HSE06 run on oxygen vacancy near the a-Al2O3/a-SiO2 interface, 6.1 Å into the amorphous SiO2 from interface 1, total charge 0, reaction: among the atoms of Si-Si + a free H atom, a step that forms Si-H (remark: one path at one site in one model; not checked against measurements) finished: initial-state energy relative to the neutral site and a free H atom = 0.02 eV, final-state total energy relative to the neutral site and atomic H in vacuum = -3.37 eV